1. the reaction AlH3(N(CH3)3)* → AlH3* + N(CH3)3* on Al/Ni-terminated NiAl(110) precovered with 2.1 PF3 per nm², 0.94 nm² cell: rev-vdW-DF2 (remark: this method missed its lab check on clean surfaces' barriers; only an estimate, as no saddle converged) activation barrier from the adsorbed reactant 0.88 eV, energy of the transition state relative to the gas-phase reactant -1.24 eV
2. glassy Hf₂Si₂O₅N₂, one N2 molecule, most favorable site in one cell, center to nearest glass atom 2.4 Å before insertion, shortest contact after insertion 2.51 Å for N–Hf: r²SCAN on r²SCAN+rVV10 geometries (remark: not checked against measurements; a learned potential made the glass) solution energy (from the free gas, negative if bound) 0.38 eV
3. gaseous Hf(SiCl3)Cl3, name: trichloro(trichlorosilyl)hafnium: binary-encounter-Bethe (BEB) theory on G0W0 levels//ωB97X-D3(BJ) (remark: not checked against measurements) electron-impact ionization rate coefficient (Maxwellian electrons, kT = 2 eV) 4.7e-16 m³/s, electron-impact ionization rate coefficient (Maxwellian electrons, kT = 3 eV) 4.7e-15 m³/s, electron-impact ionization rate coefficient (Maxwellian electrons, kT = 5 eV) 3.5e-14 m³/s, electron-impact ionization rate coefficient (Maxwellian electrons, kT = 10 eV) 1.9e-13 m³/s
4. near-interface In vacancy at HfO₂ on In-terminated InAs(001), 6.7 Å into the InAs from interface 2, the lower cation-terminated (001) face of InAs against HfO2, at a site bonded to 4 As: HSE06 (remark: one site in one model; the defect moves or rebonds away from this site; this method missed its lab check) effective correlation energy U (charge +2) -0.88 eV, effective correlation energy U (charge +1) 1.14 eV
5. beta-Si3N4 (space group P63/m), Hf on Si's site next to Hf on Si's site, charge -1, spin 1/2, about C1 symmetry, nucleus: Si with 4 N at 1.68 to 1.75 Å, 3.0 Å from the atom with the most spin: DD-PBE0 on HSE06 geometries (remark: the isotropic part lacks core polarization) isotropic ²⁹Si hyperfine coupling a -2.67 MHz, axial ²⁹Si hyperfine coupling b (A∥ = a + 2b) -2.97 MHz
6. polar Pca2_1 Hf₀.₅Zr₀.₅O₂(001) slab between the O faces of two RuO₂(100) electrodes shorted together, 8 cation planes thick, ordered alloy, rutile RuO2 strained to fit the film, abrupt single-domain model, polarization counted from cubic fluorite, with 1 O removed for each outermost cation at its top interface, polarized toward the top interface: TASK on r²SCAN+rVV10 geometries (remark: not checked against measurements; an electrode reconstructed; sensitive to spin in the reference capacitor; the reference film became distorted at an interface) shift of the top interface's electron barrier from the stoichiometric interface's 0.21 eV
7. BN (space group F-43m), Mg on B's site next to a vacancy of N, charge -1, spin 1/2, about Cs symmetry, nucleus: B with 3 N at 1.52 to 1.61 Å, 2.75 Å from the atom with the most spin, mean of 2 alike: HSE06 quadrupole coupling eQVzz/h of ¹¹B -0.74 MHz, field-gradient asymmetry η 0.30, net spin on the atom (in its Voronoi cell) 0.080 electrons, net s spin on the atom (in its PAW sphere) 0.010 electrons, net p spin on the atom (in its PAW sphere) 0.035 electrons
8. TiTaN2 (space group I41/amd), interstitial Sb, an ordered alloy: RPBE on r²SCAN geometries (remark: not checked against measurements; it pushes an atom of N off its site) solution energy (against bulk Sb) 11.92 eV
9. a-GaZnO (Ga:Zn = 1:2), O atom (bonded to 1 Ga and 2 Zn; 3.08 Å from the defect) at an O vacancy holding one H (charge +1; as H on metal; the missing O was bonded to 1 Ga and 3 Zn; nearest metals Zn at 1.8 Å, Zn at 1.9 Å, Zn at 2.8 Å, Ga at 3.0 Å and Zn at 3.2 Å): HSE06 on r²SCAN geometries (remark: such values missed their lab check; a learned potential made the glass; includes a lasting rearrangement of the glass; the sign means little, as η is near 1) quadrupole coupling C_Q of ¹⁷O 4.07 MHz
10. reaction H₂O₂* + Cl* → OOH* + HCl* on Mo(110) precovered with 8.9 Cl per nm², surface cell area 1.12 nm²: optB88-vdW//rev-vdW-DF2 (remark: the same calculation in rev-vdW-DF2 missed its lab check on clean surfaces' barriers; an adsorbed state may be short-lived; only a state on top of the layer, and a chemisorbed one may have been missed; the saddle has no imaginary mode on a rigid slab; the layer rearranges into a higher form than its reference, and a lower one may exist; a reactant or product has no intact minimum) activation barrier from the separately adsorbed reactants 0.59 eV
11. a bilayer of H-MoSTe (Te-Mo-S from the bottom) on H-MoSTe (S-Mo-Te from the bottom) in AbA BaB stacking, sites lettered from the bottom, anions in capitals: rev-vdW-DF2 with spin-orbit coupling (remark: not checked against measurements) valence band maximum relative to the vacuum above (at Γ) -6.091 eV, share of the valence band maximum on layer 1 from the bottom 50 %, share of the valence band maximum on layer 2 from the bottom 50 %, conduction band minimum relative to the vacuum above (at 0.59 of the way from Γ to K) -5.207 eV, share of the conduction band minimum on layer 1 from the bottom 50 %, share of the conduction band minimum on layer 2 from the bottom 50 %
12. amorphous mixed oxide of indium, gallium and zinc in the atomic proportions 2:1:2, Zn atom (bonded to 4 O at 1.91 to 2.00 Å) (the lower in coupling of 2 such), quenched sample no. 5, free of defects: HSE06 on r²SCAN geometries (remark: such values missed their lab check; a learned potential made the glass) quadrupole coupling C_Q of ⁶⁷Zn -19.3 MHz